Simulation summary

At the r²SCAN+SOC level, the V$_{Zr}^{0}$ defect in Zr$_2$InGa$_2$ [P4/mbm, tetragonal] (cell size N$_{atoms}$ = 30) shows a DOS within ~0.4 eV of E$_F$ of 0.409 states/eV per atom.
According to r²SCAN+D3(BJ), CaMgAg$_4$ [F$\bar{4}$3m, cubic] has a DOS within ~0.4 eV of E$_F$ of 0.450 states/eV per atom.
At the PBEsol level, the V$_{Pt}^{0}$ defect in CmPt$_2$ [Fd$\bar{3}$m, cubic] (cell size N$_{atoms}$ = 24) (remark: doubtful) shows a DOS within ~0.4 eV of E$_F$ of 0.650 states/eV per atom and a spin polarization P close to the Fermi level of -18.66 %.
At the HSE12 level, the Ge$_{Si}$ defect in TaNiSi [R$\bar{3}$m, rhombohedral] (1 in every 8 substituted) shows a DOS within ~0.4 eV of E$_F$ of 0.333 states/eV per atom.